DFT results

formula	symmetry	system	functional	remark	result
In3GaBi4 intermetallic	I-42m	(001) surface, 9.8 Å film	optB88-vdW	doubtful: it includes the strain energy of another functional's geometry	surface energy 0.29 J/m²
AgNiCuAl intermetallic	P4mm	(110) surface, 4.1 Å film	PBE	-	work function 4.22 eV